{"formula": "gaseous InCl2(OEt)⁻", "case": "doublet, anion of: dichloro(ethoxo)indium", "xc": "ωB97X-D3(BJ)", "Hirshfeld charge on In [e]": 0.31, "Hirshfeld atomic charge of each Cl [e]": -0.42, "Hirshfeld charge of the OEt ligand [e]": -0.48, "Hirshfeld spin density on In": 0.72, "spin population (Hirshfeld) of each chlorine atom": 0.11, "Hirshfeld spin population on the ethoxy ligand": 0.09}
{"formula": "CH3CH(CH3)NCHCNC(CH3)CH3(ads) → CH3CH(CH3)NCHCNC(CH2)CH3(ads) + H(ads) on the Ni(111) surface", "xc": "harmonic transition-state theory on rev-vdW-DF2", "remark": "this method missed its lab check on barriers", "log10(k_1/s⁻¹), forward step, T = 200 °C": 5.0, "log10(k_1/s⁻¹), forward step, T = 300 °C": 6.2, "log10(k_1/s⁻¹), forward step, T = 400 °C": 7.1, "300 °C reverse rate constant per site at unit coverages, log10(k/s⁻¹)": 6.5}
{"formula": "Pt", "sg": "Fm-3m", "case": "substrate-free layer, 1.76 nm thick, parallel to the (100) plane, 9 monolayers, 300 K, transport along [001]", "xc": "DFT-PBEsol", "remark": "not checked against measurements", "Sharvin conductance per unit width with E_F shifted by -0.2 eV [G₀/nm]": 41.0, "Sharvin conductance per unit width with E_F shifted by -0.1 eV [G₀/nm]": 39.7, "Sharvin conductance per unit width with E_F shifted by +0.1 eV [G₀/nm]": 33.0, "Sharvin conductance per unit width with E_F shifted by +0.2 eV [G₀/nm]": 29.5}
{"formula": "Ru(0001) (clean surface)", "case": "reaction Hf(NEtMe)4 → C12H31HfN4* + H* (by C-H scission; Hf(NEtMe)4 = tetrakis(ethylmethylamido)hafnium) at a full inhibitor layer of pyridine (bound by pyridine → pyridine*; 2.5 per nm²), surface cell area 1.57 nm², p = 10 Pa", "xc": "transition-state theory on r2SCAN+rVV10", "remark": "not checked against measurements; assumes that the H is carried off; the inhibitors move aside, over an unknown barrier; with estimated vibrations", "log₁₀ of the net reaction rate per surface site (s⁻¹) at 150 °C, side reactions ignored": -5.8, "log₁₀ of the net reaction rate per surface site (s⁻¹) at 250 °C, side reactions ignored": -6.0, "log₁₀ of the net reaction rate per surface site (s⁻¹) at 350 °C, side reactions ignored": -6.1}
{"formula": "a-InGaZnO (In:Ga:Zn = 3:1:1)", "case": "O atom (bonded to 1 In and 2 Ga; 2.95 Å from the defect) at an O vacancy (charge 0; the missing O was bonded to 2 In, 1 Ga and 1 Zn; nearest metals In at 1.4 Å, Ga at 1.7 Å, Zn at 2.5 Å, In at 2.5 Å and In at 3.7 Å)", "xc": "LAK on r2SCAN geometries", "remark": "such values missed their lab check; a learned potential made the glass", "NQCC C_Q for ¹⁷O [MHz]": 4.84}
{"formula": "amorphous In-Zn-O with In:Zn = 5:1", "case": "O atom (bonded to 3 In at 2.09 to 2.13 Å), quenched sample no. 1, free of defects", "xc": "HSE06 on r2SCAN geometries", "remark": "such values missed their lab check; a learned potential made the glass", "NQCC C_Q for ¹⁷O [MHz]": 5.48}
{"formula": "bare TiN(100)", "case": "surface Ti atom (bonded to H and 5 N; 0.1 Å below the adsorbate-free surface's top heavy atom; one of 2 alike) beside intact adsorbed trisilylamine, coverage 0.86 per nm²", "xc": "RPBE ΔSCF on r2SCAN+rVV10 geometries", "remark": "its lab check passed, but had no case like this; its calibration, in a metal, may not carry over; at best metastable, as a reacted form is lower", "titanium 2p3/2 electron binding energy below the Fermi level after calibration against a single experimental peak [eV]": 454.81}
{"formula": "Si2ON2", "sg": "Cmc21", "case": "interstitial gold", "xc": "DD-RSH-CAM", "remark": "a lower state may be missing; the carriers may be the host's own; a further charge may be stable; this method missed its lab check", "lowest stable defect charge state [e]": -1}
{"formula": "Y-doped layered hexagonal AlN (16.7% of cation sites, layers held flat)", "case": "0 GPa, Al40Y8N48 quasirandom supercell, single configuration", "xc": "DFT (LDA)", "remark": "not checked against measurements", "energy relative to the wurtzite-type (B4) structure [meV per formula unit]": 192.0}
{"formula": "reaction cyclo[C(CCH2)CHCHCHCH]* → cyclo[C(C)CHCHCHCH]* + CH2* on Ni-terminated δ-Ni2Si(100) (axes b < a < c)", "xc": "harmonic transition-state theory on r2SCAN+rVV10//rev-vdW-DF2", "remark": "the same calculation in rev-vdW-DF2 missed its lab check on barriers", "log10(k_1/s⁻¹), forward step, T = 200 °C": -0.1, "log10(k_1/s⁻¹), forward step, T = 300 °C": 2.1, "log10(k_1/s⁻¹), forward step, T = 400 °C": 3.7, "300 °C reverse rate constant per site at unit coverages, log10(k/s⁻¹)": 8.0, "reactive sticking coefficient at 300 °C (log10)": 0.0}
{"formula": "ZrSn2", "sg": "Fddd", "case": "r2SCAN-relaxed structure, a < b < c", "xc": "DFT-r2SCAN", "ρλ along the a axis at constant λ [×10⁻¹⁶ Ω m²]": 16.1, "(ρ₀λ)_b, constant mean free path [×10⁻¹⁶ Ω m²]": 18.8, "ρλ along the c axis at constant λ [×10⁻¹⁶ Ω m²]": 19.6, "ρ×λ figure of merit (constant mean free path, from the isotropic average of the conductivity tensor) [×10⁻¹⁶ Ω m²]": 18.0}
{"formula": "near-interface Si dangling bond with three N back-bonds at Si3N4 on both polar faces of Al0.25Ga0.75N", "case": "5.1 Å into the amorphous Si3N4 from interface 2, the N face, (000-1), of Al0.25Ga0.75N against Si3N4, total charge 0, reaction: Si-H + H′2 → Si-H′ + HH′", "xc": "HSE06 + transition-state theory with a kT/h prefactor", "remark": "one path at one site in one model; not checked against measurements", "decadic logarithm of the forward rate constant in 1/s, corrected for zero-point energy, at 125 °C": -16.0, "decadic logarithm of the forward rate constant in 1/s, corrected for zero-point energy, at 400 °C": -4.0}
{"formula": "gaseous VCl3(NCO)", "case": "name: trichloro(isocyanato)vanadium", "xc": "ωB97M-V without VV10//ωB97X-D3(BJ)", "permanent electric dipole moment [D]": 0.31}
{"formula": "YPd2Ge", "sg": "Pnma", "case": "r²SCAN geometry, cell setting with c < b < a", "xc": "LAK + Boltzmann transport with a constant relaxation time", "remark": "the same calculation in r2SCAN missed its lab check on Hall coefficients for a constant mean free path; so anisotropic that a polycrystal's value can lie far from the mean", "ordinary Hall effect (OHE) coefficient in a weak a-axis magnetic field at 295 K (negative for electrons) [×10⁻¹⁰ m³/C]": -12.4, "ordinary Hall effect (OHE) coefficient in a weak b-axis magnetic field at 295 K (negative for electrons) [×10⁻¹⁰ m³/C]": 5.71, "normal Hall coefficient at 295 K in a weak magnetic field parallel to c (negative for n-type conduction) [×10⁻¹⁰ m³/C]": -8.81, "direction-averaged ordinary low-field Hall coefficient R_H at 295 K (negative for electrons) [×10⁻¹⁰ m³/C]": -5.18}
{"formula": "H/Si(001)-(2×1) (fully covered apart from the reacting sites)", "case": "band of the twist of BH2 bonded to Ge and Si (mixed with the wag of H bonded to B and Si; one mode per cell) at the reacting site after the step B2H6(g) → BH3* + BH3(g) (at the two atoms of one dimer (bare Si and bare Ge)), supercell cross-section 2.4 nm²", "xc": "r2SCAN+rVV10", "remark": "the product may have lower forms", "vibrational frequency in the harmonic approximation [1/cm]": 943, "harmonic frequency of the deuterated isotopologue (D replacing H) [1/cm]": 679}
{"formula": "aqueous Si-N bond scission in Si(NHSiH3)2F-NHSiH3 (a cluster representing silicon nitride) by HF in the presence of H3O⁺", "case": "1 M pre-complexed etchant, +3 explicit H2O, associative route", "xc": "ωB97M-V/C-PCM//B3LYP-D4", "remark": "this method missed its lab check; the change with temperature is unreliable; ωB97M-V's Si-N barriers are far below those from measured etch rates", "log10 of the Eyring rate constant per bond (s⁻¹) at 80 °C and 1 M preassociated etchant": 6.9}
{"formula": "layered hexagonal polymorph of AlN (kept unbuckled) with yttrium on 16.7% of all metal sites (those of one basal plane filled before the adjacent plane is started)", "case": "no applied stress or strain, modeled with an Al40Y8N48 cell", "xc": "r2SCAN+rVV10", "mean Bader charge on Al atoms [e]": 2.50, "mean Bader charge on Y atoms [e]": 1.95, "mean Bader charge on N atoms [e]": -2.41}
{"formula": "2×1-reconstructed Si0.5Ge0.5(100) surface, one F per dimer atom", "case": "etch step F2(g) → F (on a further Ge) + F (on a further Si), with the surface's Ge-Si parted (the first reaction of F2 near the Si-Ge back bond of (*Ge)SiF3; once the site has reacted with 2 F2), at a site where one Ge atom starts bonded to Si at 2.36, Ge at 2.43, Ge at 2.44, Ge at 2.45 Å, 1.22 nm² cell", "xc": "r2SCAN+rVV10", "remark": "one random arrangement of the alloy", "ΔZPE of adsorption before reaction [eV]": 0.02, "ZPE correction to the reaction energy (separated reactants → product) [eV]": 0.06}
{"formula": "freestanding (111)-oriented HfO2 thin film 5 cation layers thick, cut from the ferroelectric orthorhombic Pca2_1 phase", "case": "3 adsorbed H2O per face in a 45 Å² cell, negative face given 1 H⁺ taken from the positive face, polar direction c", "xc": "r2SCAN+rVV10", "remark": "not checked against measurements; sensitive to the arrangement of H; the k-mesh can miss a band edge", "electron affinity (EA) based on the bulk conduction band edge, on the face with positive polarisation charge [eV]": 2.07, "electron affinity χ of the negatively poled surface, referenced to the bulk conduction band minimum [eV]": 1.11}
{"formula": "gas-phase dissociative electron attachment e⁻ + In(hfac) → In + hfac⁻", "case": "hfac: hexafluoroacetylacetonato", "xc": "PBE0-D3(BJ)//ωB97X-D3(BJ)", "remark": "not checked against measurements", "E_th (thermochemical, 0 K) [eV]": 0.21}
{"formula": "gas-phase reaction Al(CH2tBu)Cl2 → AlCl2 + CH2tBu", "xc": "a collision-limit estimate on ωB97M(2)//PBE0-D3(BJ)", "remark": "not checked against measurements", "upper bound on log10(k∞/s⁻¹) at 200 °C": -17.8, "upper bound on log10(k∞/s⁻¹) at 300 °C": -11.2, "upper bound on log10(k∞/s⁻¹) at 400 °C": -6.5}
{"formula": "B19 WIr", "xc": "r2SCAN + Boltzmann transport", "remark": "this method missed its lab check", "ρ_a(295 K), phonon-limited [μΩ cm]": 11.7, "b-axis phonon-limited resistivity at 295 K [μΩ cm]": 11.6, "electron-phonon resistivity at 295 K along [001] [μΩ cm]": 11.6, "average electrical resistivity over crystal directions at 295 K, phonon scattering only [μΩ cm]": 11.6}
{"formula": "bare MgO(100)", "case": "C atom (bonded to 3 H and O) of intact adsorbed MeOH, coverage 0.71 per nm²", "xc": "r2SCAN on r2SCAN+rVV10 geometries", "ground-state Bader charge of C [e]": 0.47, "C Bader charge (core-hole state, incl. hole charge) [e]": -0.56, "screening electrons gained by the adsorbate with the core hole (Bader count, which overstates charge transfer)": 0.12}
{"formula": "O vacancy near the amorphous Al2O3/amorphous InGaZnO4 interface", "case": "z = 2.5 Å into a-InGaZnO4 (z = 0 at interface 2), bonding neighbors: 1 Ga, 2 In, 1 Zn", "xc": "TASK", "remark": "one site in one model; a nearby site is lower; a lower state of another sort isn't counted; not converged with the cell's size; a lower structure may be missing; the same calculation in HSE06 missed its lab check", "effective correlation energy U (negative for negative-U behavior), charge state +1 [eV]": -1.58}
{"formula": "gas-phase reaction Zn(NHtBu)2 → Zn(NH2)(NHtBu) + Me2C=CH2", "xc": "transition-state theory on PBE0-D3(BJ)", "remark": "not checked against measurements", "decadic logarithm of k∞ in s⁻¹ at a temperature of 200 °C": -15.4, "decadic logarithm of k∞ in s⁻¹ at a temperature of 300 °C": -10.3, "decadic logarithm of k∞ in s⁻¹ at a temperature of 400 °C": -6.7}
{"formula": "amorphous Ga-Zn-O with Ga:Zn = 2:1", "case": "O atom (bonded to 2 Ga and 1 Zn; 2.88 Å from the defect) at an O vacancy holding one H (charge +1; as H on metal; the missing O was bonded to 2 Ga and 2 Zn; nearest metals Ga at 1.8 Å, Zn at 2.1 Å, Ga at 2.4 Å, Zn at 2.6 Å and Ga at 3.4 Å)", "xc": "LAK on r2SCAN geometries", "remark": "such values missed their lab check; a learned potential made the glass", "NQCC C_Q for ¹⁷O [MHz]": 5.48}
{"formula": "the gas-phase dissociative electron attachment e⁻ + Ir(EtCp)(CO) → Ir(CO)⁻ + EtCp", "xc": "r2SCAN-D4//ωB97X-D3(BJ)", "remark": "not checked against measurements; a ground state's spin is unsure", "E_th (thermochemical, 0 K) [eV]": 1.97}
{"formula": "SiHI2(ads) → SiHI(ads) + I(ads) on TiSi(210) (Si termination, b < c < a setting)", "xc": "rev-vdW-DF2", "remark": "not checked against measurements; a bond is so stretched that an adsorbate may be little more than its pieces", "Δ_rE for separately adsorbed species [eV]": -0.09}
{"formula": "silicon (amorphous, hydrogenated, 10 at.% H, cell formula H12Si108)", "case": "reaction Si-H + H2 → Si-H + H2 of one molecule with one Si-H bond, one typical site, bond length 1.5 Å, first shell of attacked Si: H 1.50 Å, Si 2.33 Å, Si 2.35 Å, Si 2.48 Å, first shell of leaving H: 1 Si", "xc": "r2SCAN+rVV10", "remark": "a learned potential made the glass; some cells of the glass have a lower form; an exchange, so it measures only a rearrangement of the glass", "change in zero-point energy on reaction, from the free gas and the empty glass to the reacted glass and the free by-product [eV]": 0.00}
{"formula": "WCl2(ads) → WCl(ads) + Cl(ads) on the W(110) surface", "xc": "r2SCAN+rVV10//rev-vdW-DF2", "remark": "the same calculation in rev-vdW-DF2 missed its lab check", "E_a from the adsorbed reactant [eV]": 0.80}
{"formula": "Ga-substituted polar orthorhombic Hf0.5Zr0.5O2 with Ga on 6.25% of cation sites and 1.56% of the O sites vacant to compensate it", "case": "0 GPa, Hf15Zr15Ga2O63 quasirandom supercell, single configuration", "xc": "DFT-HSE06", "remark": "not checked against measurements", "a-axis lattice constant [Å]": 5.256, "b-axis lattice parameter [Å]": 5.033, "c [Å]": 5.068}
{"formula": "CH3CH(CH3)NCCHNC(CH3)CH3(ads) on CoSi(100) with Co/Si termination", "xc": "detailed balance with unit sticking on r2SCAN+rVV10//rev-vdW-DF2", "remark": "the same calculation in rev-vdW-DF2 missed its lab check on binding energies; the slab's lower magnetic state isn't used", "log10 of the thermal desorption rate constant k_des in s⁻¹ at 200 °C": -21.1, "log10 of the thermal desorption rate constant k_des in s⁻¹ at 300 °C": -13.6, "log10 of the thermal desorption rate constant k_des in s⁻¹ at 400 °C": -8.4}